| compound | space group | theory | density of states within about 0.4 eV of the Fermi energy [states/eV per atom] |
|---|---|---|---|
| trigonal Pt6Ge2Si | P31m, No. 157 | vdW-DF-cx | 0.216 |